DFT results

orthorhombic ZnMg2S2Se (space group Cmc2_1, No. 36) by GGA-PBEsol → me* 0.21 m₀
triclinic Pd4Mn (space group P-1, No. 2), uniaxial strain ∥ [010]: +1%, transverse dimensions constant by LDA → net magnetic moment μ 0.00 μB/atom
trigonal Hg3Pb3S4Te2 (space group P3m1, No. 156) by r²SCAN → V/N 34.1 Å3/atom
UPdSb2 (space group P4/nmm) by HSE12 → net magnetic moment μ 0.00 μB/atom
monoclinic Al2Ag3Co2 (space group C2/m, No. 12), (001) in-plane biaxial strain of -0.8% by MACE-MPA-0 (machine-learned potential) → V/N 14.7 Å3/atom
monoclinic ordered Rb1.5K0.5CuSb (space group Pm, No. 6), ε_[100] = -1.2%, uniaxial by DD-RSH-CAM → computed band-gap energy 1.99 eV
rhombohedral Ge3Sn4C3 (space group R3m, No. 160), under 10 GPa by GGA-PBEsol → density of states N(E) averaged over approximately EF ± 0.2 eV 0.264 states/eV per atom
orthorhombic ordered InP0.4Sb0.6 (space group Immm, No. 71) by r²SCAN → V/N 25.2 Å3/atom
monoclinic C6H12N2O4Sn (space group C2/c, No. 15) by HISS+SOC → computed minimum vertical band gap 5.704 eV
C12H16Cl4N2O6Pt (space group P-1), at 4 GPa by PET-MAD-S 1.6+D3(BJ) (machine-learned potential) (remark: without LO-TO splitting) → highest optical phonon frequency at Γ 3682 1/cm
orthorhombic Cu4CdSrO6 (space group Pmm2, No. 25) by SevenNet-0 (machine-learned potential) (remark: without LO-TO splitting) → highest optical phonon frequency at Γ 564 1/cm
RbTaP2O8 (space group C2/m), +1% uniaxial strain along [001] by GGA-PBEsol → V/N 16.2 Å3/atom